Formula & Functional & Remark & Result \\
\hline
KLaTe2(10-14) (R-3m) covered by Nb5Se4(110) (I4/m) & r2SCAN+rVV10 & this method failed a lab check: work of separation & work of separation per unit area 0.60 J/m2 \\
Fm-3m CoSi2(111) on P-4m2 AlInP2(112) [zincblende (110)] & r2SCAN+rVV10 with HSE06 band edges & this method failed a lab check: a barrier's change between two metals on one substrate & Schottky barrier height for electrons 0.71 eV; Schottky barrier height for holes 1.48 eV \\
Fe(110) bonded to baddeleyite-structured ZrO2(001) & r2SCAN+rVV10 & - & interface distance d_int 1.34 Å \\
NbIr3(100) (Pm-3m) on top of CdO(100) (Fm-3m) & r2SCAN+rVV10 with HSE06 band edges & this method failed a lab check: a barrier's change between two metals on one substrate & Schottky barrier height for electrons -1.39 eV; Schottky barrier height for holes 2.26 eV \\
Ba3Al on top of a-Al2O3 & r²SCAN & a learned potential made the glass & electrode work function (WF) after interface cleavage 2.340 eV \\
crystalline IrTa on amorphous Al2O3 with 7 O/nm² between them & r²SCAN & a learned potential made the glass & electrode work function (WF) after interface cleavage 5.223 eV; work per unit area to separate the interface without relaxation 2.333 J/m2 \\
MgO(100) (Fm-3m) covered by WN(10-10) (P-6m2) & r2SCAN+rVV10 & this method failed a lab check: work of separation & work of separation per unit area 1.87 J/m2 \\
crystalline CuNi on top of a-ZrO2 & r2SCAN with HSE06 band edges & a learned potential made the glass; doubtful & Schottky barrier height for holes 3.232 eV \\
SiO2(10-10) (P3221) covered by GdAlO3(001) (Pnma) & r2SCAN+rVV10 & - & shortest interatomic distance across the interface 1.61 Å \\
In in Co at 800 K & r²SCAN & - & Gibbs free energy of grain boundary segregation -0.870 eV; segregation energy at the most favourable site -1.253 eV; solute relaxation volume 8.832 Å³ \\
crystalline Mo3ZrN4 on top of a-HfO2 & r²SCAN & a learned potential made the glass & electrode work function (WF) after interface cleavage 3.266 eV; work per unit area to separate the interface without relaxation 2.329 J/m2 \\
SnS/WSi2N4 bilayer & r2SCAN+rVV10 with HSE06 band edges & this method failed a lab check: barrier for holes & hole barrier from WSi2N4 into SnS -0.702 eV \\